Computed values

## bare NiSi(010), in the setting Pnma, whose b is the shortest axis, Cl atom (bonded to Si) of intact adsorbed SiHCl3, coverage 0.89 per nm²
PBEsol ΔSCF on r²SCAN+rVV10 geometries results
remark: its lab check passed, but had no case like this; the thin slab distorts; the surface is metastable, as it has a lower form; at best metastable, as a reacted form is lower
binding energy Eb of the chlorine 2p3/2 level with respect to the Fermi energy after calibration to one experimental line: 199.18 eV

## bare (0001) surface of α-Al₂O₃, Cl atom (bonded to Al of the surface) of reacted HCl (split into Cl (on Al) and H (on O)), at a coverage of 0.73/nm²
PBEsol ΔSCF on r²SCAN+rVV10 geometries results
remark: its lab check passed, but had no case like this; other products may be lower
Cl 2p3/2 XPS binding energy referred to the vacuum level of the surface before adsorption and calibrated to a single measured peak: 203.70 eV

## bare Ru(0001), Cl atom (bonded to Hf) of intact adsorbed HfCl4, coverage 0.99 per nm²
RPBE ΔSCF on r²SCAN+rVV10 geometries results
remark: its lab check passed, but had no case like this
binding energy Eb of the chlorine 2p3/2 level with respect to the Fermi energy after calibration to one experimental line: 198.31 eV

## Mo(110) surface with a 1/2 ML (2×1) oxygen overlayer in threefold sites, Cl atom (in Cl3Hf; bonded to Hf, and to 2 Mo of the surface) of the adsorbed product of the step HfCl4 → HfCl3* + Cl*, at a coverage of 0.89/nm²
RPBE ΔSCF on r²SCAN+rVV10 geometries results
remark: its lab check passed, but had no case like this; the product may have lower forms
binding energy Eb of the chlorine 2p3/2 level with respect to the Fermi energy after calibration to one experimental line: 198.82 eV

## Ir(111), with a quarter layer of O in fcc hollows (2×2), Cl atom (bonded to Ti; one of 2 alike) of intact adsorbed TiCl4, coverage 0.98 per nm²
r²SCAN ΔSCF on r²SCAN+rVV10 geometries results
remark: its lab check passed, but had no case like this
binding energy Eb of the chlorine 2p3/2 level with respect to the Fermi energy after calibration to one experimental line: 197.58 eV

## amorphous SiO₂ with 4.1 OH groups/nm², Cl atom (in ClSi; bonded to Si) of the adsorbed product of the step O-H* + (O)2SiCl2* → (O)3SiCl* + HCl (earlier: SiCl4 binds at O-H and loses Cl as HCl, then the grafted group loses Cl as HCl to another O-H), at a coverage of 0.69/nm²
HSE06 ΔSCF on r²SCAN+rVV10 geometries results
remark: its lab check passed, but had no case like this; one small patch, and a learned potential made the glass; the surface is metastable, as it has a lower form; the product may have lower forms
Cl 2p3/2 XPS binding energy referred to the vacuum level of the surface before adsorption and calibrated to a single measured peak: 205.80 eV

## bare RuAl(110), Cl atom (in Cl3W; bonded to W, and to Ru of the surface) of reacted WCl5 (split into Cl3W (on Al and Ru) and 2 × Cl (on Al and Ru)), coverage 1.00 per nm²
PBEsol ΔSCF on r²SCAN+rVV10 geometries results
remark: its lab check passed, but had no case like this; other products may be lower
binding energy Eb of the chlorine 2p3/2 level with respect to the Fermi energy after calibration to one experimental line: 198.77 eV

## hydroxylated monoclinic HfO2(-111), with 2.3 terminal OH and 2.3 bridging OH per nm², Cl atom (bonded to Hf of the surface; accepting an H bond from O) of reacted ZrCl4 (split into Cl3Zr (on Hf and O) and Cl (on Hf)), coverage 0.76 per nm²
HSE06 ΔSCF on r²SCAN+rVV10 geometries results
remark: its lab check passed, but had no case like this; other products may be lower
Cl 2p3/2 XPS binding energy referred to the vacuum level of the surface before adsorption and calibrated to a single measured peak: 202.57 eV

## amorphous InGaZnO4 with 6.9 OH per nm², Cl atom (bonded to Si; accepting 2 H bonds from O; one of 2 alike) of intact adsorbed Si2Cl6, coverage 0.86 per nm²
PBEsol ΔSCF on r²SCAN+rVV10 geometries results
remark: its lab check passed, but had no case like this; one small patch, and a learned potential made the glass; the surface is metastable, as it has a lower form; at best metastable, as a reacted form is lower; a bond of the surface opens
Cl 2p3/2 XPS binding energy referred to the vacuum level of the surface before adsorption and calibrated to a single measured peak: 203.38 eV

## NH₂- and H-passivated Si(100)-2×1 (one of each per dimer, NH₂ lining one side of the row and H the other), Cl atom (in ClMoO2; bonded to Mo) of the adsorbed product of the step N-H* + MoO2Cl2 → N-MoO2Cl* + HCl, at a coverage of 0.85/nm²
r²SCAN ΔSCF on r²SCAN+rVV10 geometries results
remark: its lab check passed, but had no case like this; the product may have lower forms; less sure, as electrons probably drifted into a level that the hole pulls down
Cl 2p3/2 XPS binding energy referred to the vacuum level of the surface before adsorption and calibrated to a single measured peak: 203.66 eV

## bare β-Si3N4(0001), Cl atom (in Cl3Hf; bonded to Hf, and to Si of the surface; one of 3 alike) of the adsorbed product of the step HfCl4 → HfCl3* + Cl*, coverage 0.67 per nm²
r²SCAN ΔSCF on r²SCAN+rVV10 geometries results
remark: its lab check passed, but had no case like this; the surface is metastable, as it has a lower form; the product may have lower forms
Cl 2p3/2 XPS binding energy referred to the vacuum level of the surface before adsorption and calibrated to a single measured peak: 206.00 eV